Simulation summary

PBE gives Si-site Mg (Mg$_{Si}$) (site 1 of 8) in Ge$_{2}$Si$_{4}$C (Cm, No. 8) (1 in every 16 substituted) a near-Fermi-level density of states (DOS, window half-width ≈ 0.4 eV) of 0.118 states/eV per atom.
PBE gives a neutral O interstitial in Hf2GeSiTe2 (P-4m2) (24-atom cell) a near-Fermi-level density of states (DOS, window half-width ≈ 0.4 eV) of 0.195 states/eV per atom.
PBE gives Zn-site Li (Li$_{Zn}$) in CsCl-type LaZn (1 in every 16 substituted) a near-Fermi-level density of states (DOS, window half-width ≈ 0.4 eV) of 1.007 states/eV per atom.
r2SCAN+rVV10 predicts that α-Sn (Fd-3m) has a near-Fermi-level density of states (DOS, window half-width ≈ 0.4 eV) of 0.053 states/eV per atom.
PBE+D2 gives KNaCu$_{2}$Mo$_{2}$N$_{4}$ (P$\bar{4}$2m, No. 111) a near-Fermi-level density of states (DOS, window half-width ≈ 0.4 eV) of 0.560 states/eV per atom.
PBEsol predicts that ordered Ge$_{0.25}$Si$_{0.75}$ (R$\bar{3}$, No. 148) has a near-Fermi-level density of states (DOS, window half-width ≈ 0.4 eV) of 0.139 states/eV per atom.
PBEsol predicts that a neutral O interstitial in Li2Fe2CS (P4mm) (24-atom cell) has a near-Fermi-level density of states (DOS, window half-width ≈ 0.4 eV) of 0.496 states/eV per atom.
PBE predicts that a neutral O-site vacancy (V$_{O}$) in zirconium oxide (Zr$_{3}$O) (P6$_{3}$22, No. 182) (cell size N$_{atoms}$ = 24) has a near-Fermi-level density of states (DOS, window half-width ≈ 0.4 eV) of 0.756 states/eV per atom.
LDA gives a neutral Te-site vacancy (V$_{Te}$) (site 4 of 7) in WMo$_{3}$STe$_{7}$ (Pm, No. 6) (cell size N$_{atoms}$ = 48) a near-Fermi-level density of states (DOS, window half-width ≈ 0.4 eV) of 0.381 states/eV per atom.
PBEsol gives a neutral C-on-Hg antisite (C$_{Hg}$) in titanium mercury carbide (Ti$_{2}$HgC$_{2}$) (P4mm, No. 99) (cell size N$_{atoms}$ = 40) a near-Fermi-level density of states (DOS, window half-width ≈ 0.4 eV) of 0.347 states/eV per atom.
rev-vdW-DF2 predicts that niobium tungsten molybdenum sulfide (NbWMo$_{2}$S$_{8}$) (P3m1, No. 156) (remark: doubtful) has a near-Fermi-level density of states (DOS, window half-width ≈ 0.4 eV) of 0.188 states/eV per atom.
LDA gives a neutral Sn-on-Pt antisite (Sn$_{Pt}$) in tin platinum telluride (SnPtTe$_{4}$) (P2/m, No. 10) (cell size N$_{atoms}$ = 24) a near-Fermi-level density of states (DOS, window half-width ≈ 0.4 eV) of 0.442 states/eV per atom.
PBEsol predicts that a neutral Sn-on-Zr antisite (Sn$_{Zr}$) (site 2 of 2) in calcium zirconium tin carbide (Ca$_{3}$Zr$_{3}$Sn$_{2}$C$_{2}$) (P$\bar{4}$m2, No. 115) (cell size N$_{atoms}$ = 30) has a near-Fermi-level density of states (DOS, window half-width ≈ 0.4 eV) of 0.439 states/eV per atom.
PBEsol gives S-site P (P$_{S}$) (next to 1 Ta and 2 W) in a sheet of tantalum tungsten molybdenum sulfide (TaWMoS$_{6}$) (1 in every 30 substituted) a near-Fermi-level density of states (DOS, window half-width ≈ 0.4 eV) of 0.348 states/eV per atom.
PBE gives Hf substituting for Ta in TiTaCo6 (P4/mmm) (1 in 4) a near-Fermi-level density of states (DOS, window half-width ≈ 0.4 eV) of 1.190 states/eV per atom.
TPSS gives P-site O (O$_{P}$) in calcium phosphide (Ca$_{2}$P) (R$\bar{3}$m, No. 166) (25% O doping, -1% biaxial strain in the (0001) plane) a near-Fermi-level density of states (DOS, window half-width ≈ 0.4 eV) of 0.482 states/eV per atom.